Computed values

Within LDA, a neutral Al vacancy in In2AlSb3 (P3m1) (24-atom cell) is found to have an average outward displacement of the defect's nearest neighbors of -0.341 Å and a greatest distance moved by any host atom of 0.812 Å.